Calculated properties

[r2SCAN meta-GGA] Sn3ZrS8 in R-3m, +0.75% biaxial strain in the (0001) plane: calculated band gap = 1.04 eV